Within PBE0-D3(BJ), the gas-phase reaction LaCp2(NMe2) → LaCp2 + NMe2 (remark: not checked against measurements) is found to have a bond dissociation enthalpy at 298 K of 321.0 kJ/mol and a ΔS(298 K, 1 bar) for the reaction of 169 J/(mol K). One CO molecule in hydrogenated amorphous carbon (a-C:H, 36 at.% H, C$_{96}$H$_{54}$ cell) (lowest-energy site in one cell, centered 2.9 Å from the nearest atom of the pristine glass, shortest contact C–H 2.68 Å) was studied in r²SCAN+rVV10 (remark: not checked against measurements; the glass is a bond-switching model; for the intact gas, which may also react with the glass), where its insertion energy (from the gas phase, negative when bound) equals -0.39 eV and its ZPE correction to E$_{sol}$ equals 0.02 eV. the gas-phase dissociation MoCl5(SMe2) → MoCl5 + Me2S was studied in B2GP-PLYP-D3(BJ)//ωB97X-D3(BJ) (remark: not checked against measurements), where its bond dissociation energy at 0 K equals 1.00 eV. Within r2SCAN, In$_2$O$_3$ (cubic, Ia-3) with a substitutional Al content of 9.5×10²⁰/cm³ (3.12% of In lattice sites) (periodic neutral impurity centers of point group -3, first coordination shell of 6 O, pristine r2SCAN lattice vectors, non-SOC calculation) (remark: the same calculation in HSE06 missed its lab check; another form is close in energy, and other methods may prefer it) is found to have a calculated ΔE$_g$ on doping (host-like band edges) of -0.002 eV.